Computed values

polar Pca2₁ ZrO2 with anion-site C at 1.56% and charge-compensating O vacancies at 1.56% of the O sites, fully relaxed Zr32CO62 supercell, single-domain, x_1 along the long axis and x_3 along P, with P referenced to fluorite; DFT-PBEsol (remark: not checked against measurements); elastic constant C44: 74 GPa; elastic constant C55: 72 GPa; elastic constant C66: 102 GPa
Pca2₁ Hf0.5Zr0.5O2 with 6.25% Ba on cation sites, compensated by vacancies on 3.12% of O sites, (001) film, 0% biaxial strain, Hf15Zr15Ba2O62 SQS cell, single domain, axis 1 = long axis, axis 3 ∥ P (fluorite reference); DFT-r2SCAN (remark: not checked against measurements); elastic constant C44: 85 GPa; elastic constant C55: 73 GPa; elastic constant C66: 99 GPa
polar orthorhombic (Pca21) HfO2 with Al on 6.25% of the cation sites and Mo on 3.12% of the cation sites, stress-free, one quasi-random Hf29Al2MoO64 cell, single domain, axis 1 the long one and 3 along the polarization as counted from fluorite; r²SCAN+rVV10 (remark: not checked against measurements); elastic constant C44: 91 GPa; elastic constant C55: 79 GPa; elastic constant C66: 122 GPa
HfO2:(Ca,Ta) in the polar Pca2₁ phase, on 3.12% and 6.25% of cation sites respectively, zero stress, single Hf29Ta2CaO64 SQS, single domain, axis 1 ∥ long axis, axis 3 ∥ P (fluorite reference); r²SCAN+rVV10 (remark: not checked against measurements); elastic constant C44: 97 GPa; elastic constant C55: 97 GPa; elastic constant C66: 139 GPa